Task: estimate the SCAN result for a Sr_Ba center in PbHgBa (space group C2/m, #12) (25% Sr substitution).
Answer: near-Fermi-level density of states (DOS, window half-width ≈ 0.4 eV) 0.272 states/eV per atom

Q: What does GGA-PBE give for a C_N center in ZrHfN (space group Pmn21, #31) (12.5% C substitution)?
A: The near-Fermi-level density of states (DOS, window half-width ≈ 0.4 eV) is 0.478 states/eV per atom.

Q: What does GGA-PBEsol give for a Sc_Sr center (site 1 of 2) in Ti2NbSr3O9 (space group P4/mmm, #123) (substitution level 1/6) (remark: doubtful: the average over energy may be far from the value at the Fermi level itself, and can even change the other way)?
A: The near-Fermi-level density of states (DOS, window half-width ≈ 0.4 eV) is 0.275 states/eV per atom.

Task: estimate the GGA-PBEsol result for SnGe3 (space group R3m, #160).
Answer: near-Fermi-level density of states (DOS, window half-width ≈ 0.4 eV) 0.084 states/eV per atom

Task: estimate the r2SCAN+rVV10 result for La2Zn17 (space group R-3m).
Answer: near-Fermi-level density of states (DOS, window half-width ≈ 0.4 eV) 0.249 states/eV per atom

Q: What does revPBE give for a Pt_Ir center in Sn2Ir (space group Fm-3m, #225) (12.5% Pt substitution) (remark: doubtful)?
A: The near-Fermi-level density of states (DOS, window half-width ≈ 0.4 eV) is 0.425 states/eV per atom.

Task: estimate the LAK result for a Vac_Si^0 center (site 3 of 5) in Si5C (space group C2/m, #12) (24 atoms/cell).
Answer: near-Fermi-level density of states (DOS, window half-width ≈ 0.4 eV) 0.179 states/eV per atom

Q: What does r2SCAN+D3(BJ) give for Ta substituting for Nb (next to 3 S and 3 Se) in NbMoSSe3 (space group P3m1) (16.7% Ta)?
A: The near-Fermi-level density of states (DOS, window half-width ≈ 0.4 eV) is 0.354 states/eV per atom.

Task: estimate the GGA-PBEsol result for a Vac_P^0 center in Ni2PAs (space group P3m1, #156) (36 atoms/cell).
Answer: near-Fermi-level density of states (DOS, window half-width ≈ 0.4 eV) 0.479 states/eV per atom

Task: estimate the r2SCAN+rVV10 result for a Ge_Si center in YSi2 (space group P6/mmm, #191) (25% Ge substitution).
Answer: near-Fermi-level density of states (DOS, window half-width ≈ 0.4 eV) 0.479 states/eV per atom

Q: What does r2SCAN+rVV10 give for Sn substituting for Sb in ScGeSbTe4 (space group R3m) (1 in 4)?
A: The near-Fermi-level density of states (DOS, window half-width ≈ 0.4 eV) is 0.114 states/eV per atom.

Task: estimate the GGA-PBEsol result for Al substituting for Ge (next to 5 Si, 2 Ta and 3 W) in TaWGe2Si2 (space group Amm2) (1 in 12).
Answer: near-Fermi-level density of states (DOS, window half-width ≈ 0.4 eV) 0.280 states/eV per atom

Q: What does LDA give for Bi substituting for Sn (next to 3 S and 3 Se) in TiSn2S3Se3 (space group P3m1) (25% Bi)?
A: The near-Fermi-level density of states (DOS, window half-width ≈ 0.4 eV) is 0.270 states/eV per atom.

Task: estimate the r2SCAN+rVV10 result for Mo3PtTe4Se4 (space group Pm, #6).
Answer: near-Fermi-level density of states (DOS, window half-width ≈ 0.4 eV) 0.336 states/eV per atom

Task: estimate the LDA result for a Vac_Zr^0 center in AlZr2C MAX phase (space group P63/mmc, #194) (32 atoms/cell).
Answer: near-Fermi-level density of states (DOS, window half-width ≈ 0.4 eV) 0.532 states/eV per atom

Q: What does RPBE give for N substituting for C in Ti2C (space group I41/amd) (1 in 8)?
A: The near-Fermi-level density of states (DOS, window half-width ≈ 0.4 eV) is 0.523 states/eV per atom.

Task: estimate the LAK result for a N_Si center in Sn3Ge2Si (space group P3m1, #156) (substitution level 1/4).
Answer: near-Fermi-level density of states (DOS, window half-width ≈ 0.4 eV) 0.157 states/eV per atom

Q: What does GGA-PBE give for NbVS4 (space group P-6m2, #187)?
A: The near-Fermi-level density of states (DOS, window half-width ≈ 0.4 eV) is 0.539 states/eV per atom, the spin polarization near the Fermi level is -11.95 % and the maximum spin magnetic moment on a single atom is 1.179 μ_B.

Task: estimate the PBE+D3(BJ) result for a Bi_Ge center in Si2CGe (space group P3m1, #156) (substitution level 1/9).
Answer: near-Fermi-level density of states (DOS, window half-width ≈ 0.4 eV) 0.281 states/eV per atom

Q: What does GGA-PBEsol give for a Cu_Cr center in CrMo3N4 (space group P-6m2, #187) (substitution level 1/4)?
A: The near-Fermi-level density of states (DOS, window half-width ≈ 0.4 eV) is 0.479 states/eV per atom.

Q: What does revTPSS give for a Sn_Al center (next to 6 Al, 2 Cu, 2 Mo and 2 Ta) in Al5CuMoTa (space group P4/mmm, #123) (substitution level 1/20)?
A: The near-Fermi-level density of states (DOS, window half-width ≈ 0.4 eV) is 0.306 states/eV per atom.

Task: estimate the GGA-PBE result for Al3Ru2 (space group I4/mmm, #139).
Answer: near-Fermi-level density of states (DOS, window half-width ≈ 0.4 eV) 0.328 states/eV per atom

Task: estimate the GGA-PBE result for P substituting for C (next to 6 Mo) in NbMo3C2N2 (space group P3m1) (1 in 8).
Answer: near-Fermi-level density of states (DOS, window half-width ≈ 0.4 eV) 0.315 states/eV per atom

Q: What does GGA-PBE give for Mn substituting for Cu (site 1 of 4) in Pt2NiCu9 (space group P4/mmm) (11.1% Mn)?
A: The near-Fermi-level density of states (DOS, window half-width ≈ 0.4 eV) is 0.408 states/eV per atom, the spin polarization near the Fermi level is 1.26 %, the total spin moment ms of the cell is 4.162 μ_B and the maximum spin magnetic moment on a single atom is 3.431 μ_B.

Task: estimate the GGA-PBE result for a Ga_Ni center (6-fold site) in polydymite (Ni3S4) (16.7% Ga substitution).
Answer: near-Fermi-level density of states (DOS, window half-width ≈ 0.4 eV) 0.627 states/eV per atom

Task: estimate the PBEsol+SOC result for an O_N center in rocksalt InN (space group Fm-3m, #225) (25% O substitution).
Answer: near-Fermi-level density of states (DOS, window half-width ≈ 0.4 eV) 0.151 states/eV per atom

Q: What does rev-vdW-DF2 give for an As_Se center (site 3 of 6) in WNbSSe3 (space group P3m1, #156) (4.17% As substitution)?
A: The near-Fermi-level density of states (DOS, window half-width ≈ 0.4 eV) is 0.509 states/eV per atom.

Q: What does AM05 give for a H_i^0 center in VHfN2 (space group P-6m2, #187) (32 atoms/cell)?
A: The near-Fermi-level density of states (DOS, window half-width ≈ 0.4 eV) is 0.595 states/eV per atom.

Q: What does r²SCAN give for a B_Si center (site 3 of 5) in Sn3Si5 (space group P3m1, #156) (substitution level 1/20)?
A: The near-Fermi-level density of states (DOS, window half-width ≈ 0.4 eV) is 0.077 states/eV per atom.

Task: estimate the r²SCAN result for Zr2HfC3 (space group Immm, #71).
Answer: near-Fermi-level density of states (DOS, window half-width ≈ 0.4 eV) 0.136 states/eV per atom

Task: estimate the PW91 result for Ga substituting for Si in Y2AlSi2 (space group Immm) (6.25% Ga).
Answer: near-Fermi-level density of states (DOS, window half-width ≈ 0.4 eV) 0.463 states/eV per atom

Task: estimate the LAK result for Ru3Pt2 (space group I4/mmm, #139) ((001) biaxial strain, ε∥ = -0.8%).
Answer: near-Fermi-level density of states (DOS, window half-width ≈ 0.4 eV) 1.046 states/eV per atom